Calculated properties

Within LAK on r2SCAN geometries, a Ga atom (neighbours O at 1.78, 1.85, 1.86 and 2.10 Å; nearest metal Zn at 2.91 Å; 2.61 Å from the defect) at an O vacancy (charge +2; the missing O was bonded to 1 In, 1 Ga and 1 Zn; nearest metals In at 2.1 Å, Zn at 2.3 Å, Ga at 2.6 Å, Ga at 3.7 Å and Ga at 3.9 Å) in amorphous In-Ga-Zn oxide (In:Ga:Zn = 1:2:1) (remark: such values missed their lab check; a learned potential made the glass; the sign means little, as η is near 1) is found to have a NQCC C_Q for Ga-71 of 36.8 MHz and an electric field gradient asymmetry parameter of 0.96.